Simulation summary

## monolayer HfS2 on RhTe2
r²SCAN+rVV10 with HSE06 band edges results
remark: this method failed a lab check: a barrier's change between two contacts, against spectra
n-type SBH: 0.348 eV
p-type SBH: 1.70 eV

## HfSiS(001)/CaWO4(101) interface
r²SCAN+rVV10 with HSE06 band edges results
remark: this method failed a lab check: a barrier's change between two metals on one substrate
n-type SBH: 3.20 eV
p-type SBH: 2.38 eV

## RhSi(100)/BaNiO3(11-20) interface
r²SCAN+rVV10 with HSE06 band edges results
remark: this method failed a lab check: a barrier's change between two metals on one substrate
n-type SBH: 0.437 eV
p-type SBH: 2.76 eV

## 1L GaS/ZrC(100)
r²SCAN+rVV10 with HSE06 band edges results
remark: this method failed a lab check: a barrier's change between two contacts, against spectra
n-type SBH: 0.439 eV
p-type SBH: 2.84 eV

## Ni(111)/MgBr2(0001) interface
r²SCAN+rVV10 with HSE06 band edges results
remark: this method failed a lab check: a barrier's change between two metals on one substrate
n-type SBH: 1.19 eV
p-type SBH: 4.27 eV

## 4H-SiC covered by a-Sc0.8Hf0.2O0.97N0.42
r²SCAN with hybrid band edges results
remark: a learned potential made the glass; this method failed a lab check: barrier for electrons
conduction band offset (CBO, barrier for electrons): 0.0250 eV

## ZrGe2 on CdSe(10-10)
r²SCAN with HSE06 band edges results
remark: this method failed a lab check: a barrier's change between two contacts on one III–V crystal; this method failed a lab check: a barrier's change between two nitrides or other such compounds on Si or Ge
n-type SBH: 0.189 eV
p-type SBH: 1.23 eV

## P63/mmc Nb2AlC(10-10) on R-3m BaGeF6(11-20)
r²SCAN+rVV10 with HSE06 band edges results
remark: this method failed a lab check: a barrier's change between two metals on one substrate
n-type SBH: 1.19 eV
p-type SBH: 7.36 eV

## Pt2Ge on a CdSe(0001) substrate
r²SCAN with HSE06 band edges results
remark: this method failed a lab check: a barrier's change between two contacts on one III–V crystal; this method failed a lab check: a barrier's change between two nitrides or other such compounds on Si or Ge
n-type SBH: 0.202 eV
p-type SBH: 1.21 eV

## Ir(001) on CaTiO3(100) (orthorhombic perovskite structure)
r²SCAN+rVV10 with HSE06 band edges results
n-type SBH: 0.485 eV

## TaC(100)/BeO(11-20) interface
r²SCAN+rVV10 with HSE06 band edges results
remark: this method failed a lab check: a barrier's change between two metals on one substrate
n-type SBH: 4.76 eV
p-type SBH: 4.84 eV

## Fm-3m Rh2P(110) on P-43m Cu3NbS4(110)
r²SCAN+rVV10 with HSE06 band edges results
remark: this method failed a lab check: a barrier's change between two metals on one substrate
n-type SBH: 1.46 eV
p-type SBH: 1.12 eV

## Fm-3m NbC(100) on F-43m BP(100)
r²SCAN+rVV10 with HSE06 band edges results
remark: this method failed a lab check: a barrier's change between two metals on one substrate
n-type SBH: 1.26 eV
p-type SBH: 0.692 eV

## V3Si on a BeTe(110) substrate
r²SCAN with HSE06 band edges results
remark: this method failed a lab check: a barrier's change between two contacts on one III–V crystal; this method failed a lab check: a barrier's change between two nitrides or other such compounds on Si or Ge
n-type SBH: 1.38 eV
p-type SBH: 1.03 eV

## TaSb2(001)/Zn2SnO4(100) [spinel (110)] interface, coincidence cell 2
r²SCAN+rVV10 with HSE06 band edges results
remark: this method failed a lab check: a barrier's change between two metals on one substrate
n-type SBH: 0.0357 eV
p-type SBH: 2.78 eV

## P63/mmc Ti(10-11) on Cmm2 V2MoO8(010)
r²SCAN+rVV10 with HSE06 band edges results
remark: this method failed a lab check: a barrier's change between two metals on one substrate
n-type SBH: -0.119 eV
p-type SBH: 2.07 eV

## Ta5N6(0001)/CaSb2O6(11-20) interface, coincidence cell 3
r²SCAN+rVV10 with HSE06 band edges results
remark: this method failed a lab check: a barrier's change between two metals on one substrate
n-type SBH: 0.0171 eV
p-type SBH: 4.79 eV

## Zr5Si3 on an InGaAs2(110) substrate
r²SCAN with HSE06 band edges results
remark: this method failed a lab check: a barrier's change between two contacts on one III–V crystal; this method failed a lab check: a barrier's change between two nitrides or other such compounds on Si or Ge
n-type SBH: -0.383 eV
p-type SBH: 0.902 eV

## P63/mmc Ti(0001) on C2/c CaAl4O7(11-1)
r²SCAN+rVV10 with HSE06 band edges results
remark: this method failed a lab check: a barrier's change between two metals on one substrate
n-type SBH: 1.33 eV
p-type SBH: 4.55 eV

## Pt(111) on LiTaO3(10−10) (lithium niobate structure)
r²SCAN+rVV10 with HSE06 band edges results
n-type SBH: 2.07 eV

## Bi on an InGaAs2(110) substrate
r²SCAN with HSE06 band edges results
remark: this method failed a lab check: a barrier's change between two contacts on one III–V crystal; this method failed a lab check: a barrier's change between two nitrides or other such compounds on Si or Ge
n-type SBH: 0.0184 eV
p-type SBH: 0.501 eV

## Cmce Ga(001) on P42/nmc ZrO2(001), fit 3
r²SCAN+rVV10 with HSE06 band edges results
remark: this method failed a lab check: a barrier's change between two metals on one substrate
n-type SBH: 0.951 eV
p-type SBH: 4.74 eV

## MoSi2 on a BP(110) substrate
r²SCAN with HSE06 band edges results
remark: this method failed a lab check: a barrier's change between two contacts on one III–V crystal; this method failed a lab check: a barrier's change between two nitrides or other such compounds on Si or Ge
n-type SBH: 1.53 eV
p-type SBH: 0.419 eV

## TiSi(110)/Ba2ZnBi2(010) interface
r²SCAN+rVV10 with HSE06 band edges results
remark: this method failed a lab check: a barrier's change between two metals on one substrate
n-type SBH: 0.150 eV
p-type SBH: -0.118 eV

## TiN(100)/KZnF3(100) interface
r²SCAN+rVV10 with HSE06 band edges results
remark: this method failed a lab check: a barrier's change between two metals on one substrate
n-type SBH: 0.564 eV
p-type SBH: 5.81 eV

## Im-3m Na(100) on Fm-3m NaCl(100)
r²SCAN+rVV10 with HSE06 band edges results
remark: this method failed a lab check: a barrier's change between two metals on one substrate
n-type SBH: 1.26 eV
p-type SBH: 5.42 eV

## Au(110)/B(11-20) interface, coincidence cell 3
r²SCAN+rVV10 with HSE06 band edges results
remark: this method failed a lab check: a barrier's change between two metals on one substrate
n-type SBH: 2.08 eV
p-type SBH: -0.0275 eV

## TiO2-ended cubic perovskite-structured SrTiO3(001)–Fe(110) interface
r²SCAN+rVV10 with HSE06 band edges results
n-type SBH: 0.288 eV

## VTc(110)/Zn2SnO4(010) [spinel (110)] interface
r²SCAN+rVV10 with HSE06 band edges results
remark: this method failed a lab check: a barrier's change between two metals on one substrate
n-type SBH: -0.0586 eV
p-type SBH: 2.87 eV

## TiAl(001)/ThNiSn(100) interface
r²SCAN+rVV10 with HSE06 band edges results
remark: this method failed a lab check: a barrier's change between two metals on one substrate
n-type SBH: 0.0139 eV
p-type SBH: 0.218 eV

## TiAl on ZnSe(001)
r²SCAN with HSE06 band edges results
remark: this method failed a lab check: a barrier's change between two contacts on one III–V crystal; this method failed a lab check: a barrier's change between two nitrides or other such compounds on Si or Ge
n-type SBH: 1.09 eV
p-type SBH: 1.20 eV

## 4H-SiC covered by a-SrZrO3
r²SCAN with hybrid band edges results
remark: a learned potential made the glass; this method failed a lab check: barrier for electrons
conduction band offset (CBO, barrier for electrons): -0.293 eV